Simulation summary

Q: What does r2SCAN give for SnAu₅Ca₆ [Immm, orthorhombic]?
A: The average Bader volume per Ca atom is 14.0 Å³, the average Bader volume per Au atom is 34.0 Å³ and the average Bader volume per Sn atom is 37.5 Å³.

Q: What does r2SCAN give for NbTa₈ [I4/mmm, tetragonal]?
A: The average Bader volume per Ta atom is 18.2 Å³ and the average Bader volume per Nb atom is 17.0 Å³.

Task: estimate the r²SCAN+U result for WPdYb₂O₆ [C2/m, monoclinic].
Answer: average Bader volume per Yb atom 13.6 Å³, average Bader volume per Pd atom 18.4 Å³, average Bader volume per W atom 8.5 Å³ and average Bader volume per O atom 12.7 Å³

Task: estimate the r2SCAN result for AlSr₂Ge₃ [Pnma, orthorhombic].
Answer: average Bader volume per Sr atom 20.0 Å³, average Bader volume per Al atom 12.0 Å³ and average Bader volume per Ge atom 34.0 Å³

Task: estimate the r²SCAN+U result for PuLiCs₂Cl₆ [Fm3̄m, cubic].
Answer: average Bader volume per Cs atom 38.3 Å³, average Bader volume per Li atom 3.8 Å³, average Bader volume per Pu atom 19.9 Å³ and average Bader volume per Cl atom 33.3 Å³

Task: estimate the r2SCAN result for Nb₂Ti₃Ge₄ [Pnma, orthorhombic].
Answer: average Bader volume per Ti atom 10.5 Å³, average Bader volume per Nb atom 16.3 Å³ and average Bader volume per Ge atom 20.0 Å³

Q: What does r²SCAN+rVV10 give for C7H5O2I [P21]?
A: The average Bader volume per C atom is 10.2 Å³, the average Bader volume per H atom is 5.1 Å³, the average Bader volume per O atom is 16.7 Å³ and the average Bader volume per I atom is 42.7 Å³.

Q: What does r2SCAN give for Ga₄CuIr₃La₂ [P4̄m2, tetragonal]?
A: The average Bader volume per La atom is 20.9 Å³, the average Bader volume per Ir atom is 24.7 Å³, the average Bader volume per Cu atom is 15.1 Å³ and the average Bader volume per Ga atom is 14.4 Å³.

Task: estimate the r²SCAN+rVV10 result for Tl2CaInCl5 [Cmc21].
Answer: average Bader volume per Tl atom 32.1 Å³, average Bader volume per Ca atom 13.2 Å³, average Bader volume per In atom 34.9 Å³ and average Bader volume per Cl atom 33.6 Å³

Q: What does r2SCAN give for PtBaP₂ [P2/m, monoclinic]?
A: The average Bader volume per Ba atom is 26.4 Å³, the average Bader volume per Pt atom is 24.0 Å³ and the average Bader volume per P atom is 21.7 Å³.

Q: What does r2SCAN give for Y4Pd12Cu [Im-3m]?
A: The average Bader volume per Y atom is 14.0 Å³, the average Bader volume per Pd atom is 18.9 Å³ and the average Bader volume per Cu atom is 11.6 Å³.

Q: What does r2SCAN give for Y₆C₂Se₂S [C2/m, monoclinic]?
A: The average Bader volume per Y atom is 18.4 Å³, the average Bader volume per C atom is 21.7 Å³, the average Bader volume per Se atom is 31.4 Å³ and the average Bader volume per S atom is 26.5 Å³.

Task: estimate the r2SCAN result for CrFeRh4Ga2 [P4/mmm].
Answer: average Bader volume per Cr atom 9.8 Å³, average Bader volume per Fe atom 10.0 Å³, average Bader volume per Rh atom 16.5 Å³ and average Bader volume per Ga atom 11.2 Å³

Task: estimate the r2SCAN result for Ti3Sn [Cmcm].
Answer: average Bader volume per Ti atom 14.5 Å³ and average Bader volume per Sn atom 28.5 Å³

Q: What does r2SCAN give for AuIr₃La₂As₄ [P4̄m2, tetragonal]?
A: The average Bader volume per La atom is 20.8 Å³, the average Bader volume per Ir atom is 21.0 Å³, the average Bader volume per Au atom is 20.5 Å³ and the average Bader volume per As atom is 17.2 Å³.

Task: estimate the r2SCAN result for TiAl3-type InPd₃ [I4/mmm, tetragonal].
Answer: average Bader volume per Pd atom 16.4 Å³ and average Bader volume per In atom 14.7 Å³

Q: What does r²SCAN+rVV10 give for C₁₅H₁₄ClCuN₃O₆ [P1̄, triclinic]?
A: The average Bader volume per N atom is 9.6 Å³, the average Bader volume per H atom is 5.6 Å³, the average Bader volume per Cu atom is 10.5 Å³, the average Bader volume per C atom is 10.0 Å³, the average Bader volume per O atom is 14.7 Å³ and the average Bader volume per Cl atom is 30.0 Å³.

Task: estimate the r²SCAN+U result for MnNaRb₂O₄ [P2₁/m, monoclinic].
Answer: average Bader volume per Rb atom 25.6 Å³, average Bader volume per Na atom 8.2 Å³, average Bader volume per Mn atom 7.7 Å³ and average Bader volume per O atom 17.8 Å³

Q: What does r²SCAN+U+rVV10 give for MnCs₄Cl₆ [Cc, monoclinic]?
A: The average Bader volume per Cs atom is 38.5 Å³, the average Bader volume per Mn atom is 13.3 Å³ and the average Bader volume per Cl atom is 36.2 Å³.

Task: estimate the r2SCAN result for Fe₂U₃Ge₇ [Cmmm, orthorhombic].
Answer: average Bader volume per U atom 21.2 Å³, average Bader volume per Fe atom 13.1 Å³ and average Bader volume per Ge atom 18.9 Å³

Task: estimate the r2SCAN result for Ni₄ErP₂ [P4₂/mnm, tetragonal].
Answer: average Bader volume per Er atom 13.5 Å³, average Bader volume per Ni atom 11.1 Å³ and average Bader volume per P atom 15.0 Å³

Task: estimate the r2SCAN result for SnCrAgSe₄ [Imma, orthorhombic].
Answer: average Bader volume per Ag atom 23.5 Å³, average Bader volume per Cr atom 11.1 Å³, average Bader volume per Sn atom 17.4 Å³ and average Bader volume per Se atom 28.8 Å³

Task: estimate the r²SCAN+rVV10 result for HfTl₂I₆ [R3̄, rhombohedral].
Answer: average Bader volume per Tl atom 34.0 Å³, average Bader volume per Hf atom 14.0 Å³ and average Bader volume per I atom 46.2 Å³

Q: What does r²SCAN+U+rVV10 give for C4H20Cl4CoN2O4 [P-1]?
A: The average Bader volume per N atom is 12.3 Å³, the average Bader volume per H atom is 3.9 Å³, the average Bader volume per Co atom is 9.6 Å³, the average Bader volume per C atom is 7.6 Å³, the average Bader volume per O atom is 15.0 Å³ and the average Bader volume per Cl atom is 32.4 Å³.